Calculated properties

C_O-H complex near the a-SiO2/a-InGaZnO4 interface, a-InGaZnO4 side of interface 2, d = 6.4 Å by HISS (remark: one site in one model; the glass itself may hold the carrier; includes a wider rearrangement of the stack; an unsure charge correction; its depth differs with its charge; the same calculation in HSE06 missed its lab check) → Fermi level above the amorphous InGaZnO4 VBM at which charge states +7 and +5 have equal formation energy 2.66 eV